Calculated properties

r²SCAN+rVV10 predicts that CH2 adsorbed on bare Rh(111) (coverage 1.01 per nm², intact) (remark: at best metastable, as a reacted form is lower in r2SCAN+rVV10) has a deformation energy of the surface of 0.16 eV, a deformation energy of the adsorbate of 0.65 eV, an interaction energy of the deformed adsorbate and surface of -5.13 eV, a nonlocal dispersion term of the adsorption energy of -0.18 eV, a zero-point energy change on adsorption of 0.12 eV and a highest harmonic wavenumber of the adsorbate of 3039 cm-1. r²SCAN+rVV10 predicts that adsorbed O3 on a hydroxylated rutile SnO2(110) slab with 4.7 terminal OH and 4.7 bridging OH per square nanometre (molecular adsorption, coverage 0.78 nm⁻²) has a deformation energy of the surface of 0.02 eV, a deformation energy of the adsorbate of 0.00 eV, an interaction energy of the deformed adsorbate and surface of -0.32 eV, a nonlocal dispersion term of the adsorption energy of -0.14 eV, a zero-point energy change on adsorption of 0.03 eV and a highest harmonic wavenumber of the adsorbate of 1226 cm-1. r²SCAN+rVV10 predicts that ZrCl4 adsorbed on bare monoclinic HfO2(001) (coverage 0.95 per nm², intact) (remark: partly dissociated, with a bond stretched by over 18%; the surface is metastable, as it has a lower form; a bond of the surface opens) has a deformation energy of the surface of 2.95 eV, a deformation energy of the adsorbate of 3.05 eV, an interaction energy of the deformed adsorbate and surface of -10.40 eV, a nonlocal dispersion term of the adsorption energy of -0.66 eV, a zero-point energy change on adsorption of 0.05 eV and a highest harmonic wavenumber of the adsorbate of 419 cm-1. r²SCAN+rVV10 gives NH2 adsorbed on hydroxylated α-quartz SiO2(0001) with 9.7 geminal OH groups per nm² (molecular adsorption, coverage 0.70 nm⁻²) a deformation energy of the surface of 0.24 eV, a deformation energy of the adsorbate of 0.00 eV, an interaction energy of the deformed adsorbate and surface of -0.68 eV, a nonlocal dispersion term of the adsorption energy of -0.08 eV, a zero-point energy change on adsorption of 0.10 eV and a highest harmonic wavenumber of the adsorbate of 3511 cm-1. r²SCAN+rVV10 predicts that benzaldehyde adsorbed on bare monoclinic WO3(001) (molecular adsorption, coverage 0.92 nm⁻²) has a deformation energy of the surface of 0.25 eV, a deformation energy of the adsorbate of 0.06 eV, an interaction energy of the deformed adsorbate and surface of -1.73 eV and a nonlocal dispersion term of the adsorption energy of -0.34 eV. r²SCAN+rVV10 predicts that EtSH adsorbed on hydroxylated monoclinic ZrO2(-111), with 4.5 bridging OH per nm² (molecular adsorption, coverage 0.75 nm⁻²) (remark: at best metastable, as a reacted form is lower in r2SCAN+rVV10) has a deformation energy of the surface of 0.10 eV, a deformation energy of the adsorbate of 0.04 eV, an interaction energy of the deformed adsorbate and surface of -1.06 eV and a nonlocal dispersion term of the adsorption energy of -0.32 eV. r²SCAN+rVV10 predicts that Al(OMe)3 adsorbed on hydroxylated α-Al2O3(0001), with 15.3 bridging OH per nm² (molecular adsorption, coverage 0.73 nm⁻²) has a deformation energy of the surface of 0.59 eV, a deformation energy of the adsorbate of 1.05 eV, an interaction energy of the deformed adsorbate and surface of -4.34 eV and a nonlocal dispersion term of the adsorption energy of -0.46 eV. r²SCAN+rVV10 predicts that SiH3(NMe2) adsorbed on bare C54-TiSi2(001) (molecular adsorption, coverage 0.64 nm⁻²) (remark: the thin slab distorts; the surface is metastable, as it has a lower form) has a deformation energy of the surface of 0.41 eV, a deformation energy of the adsorbate of 3.02 eV, an interaction energy of the deformed adsorbate and surface of -5.14 eV and a nonlocal dispersion term of the adsorption energy of -0.45 eV. r²SCAN+rVV10 gives O* on a-Ta2O5, OH density 4.7 nm⁻² (0.79/nm² coverage) (remark: one small patch, and a learned potential made the glass; the surface is metastable, as it has a lower form; a bond of the surface opens) a deformation energy of the surface of 1.42 eV, an interaction energy of the deformed adsorbate and surface of -3.61 eV, a nonlocal dispersion term of the adsorption energy of -0.10 eV, a zero-point energy change on adsorption of 0.09 eV and a highest harmonic wavenumber of the adsorbate of 927 cm-1. r²SCAN+rVV10 gives NO on the bare Y2O3(111) surface, bixbyite structure (molecular adsorption, coverage 0.52 nm⁻²) a deformation energy of the surface of 0.05 eV, a deformation energy of the adsorbate of 0.01 eV, an interaction energy of the deformed adsorbate and surface of -0.69 eV, a nonlocal dispersion term of the adsorption energy of -0.11 eV, a zero-point energy change on adsorption of 0.04 eV and a highest harmonic wavenumber of the adsorbate of 1839 cm-1. r²SCAN+rVV10 gives InMe3 adsorbed on a free sheet of graphene (molecular adsorption, coverage 0.77 nm⁻²) a deformation energy of the surface of 0.00 eV, a deformation energy of the adsorbate of 0.02 eV, an interaction energy of the deformed adsorbate and surface of -0.59 eV and a nonlocal dispersion term of the adsorption energy of -0.33 eV. r²SCAN+rVV10 gives HF adsorbed on Cl-terminated Ge(111), with one Cl on each top Ge atom (molecular adsorption, coverage 0.80 nm⁻²) a deformation energy of the surface of 0.00 eV, a deformation energy of the adsorbate of 0.01 eV, an interaction energy of the deformed adsorbate and surface of -0.18 eV, a nonlocal dispersion term of the adsorption energy of -0.05 eV, a zero-point energy change on adsorption of 0.02 eV and a highest harmonic wavenumber of the adsorbate of 4001 cm-1.